Simulation summary

* Na3CoO3 [P-1], at 300 K: r2SCAN+U frequency below which heat is carried in 100 nm grains (50%) 74 cm-1, frequency below which heat is carried in 100 nm grains (90%) 223 cm-1
* SnTeSe4 [P2/m], at 300 K: r2SCAN+rVV10 frequency below which heat is carried in 100 nm grains (50%) 45 cm-1, frequency below which heat is carried in 100 nm grains (90%) 120 cm-1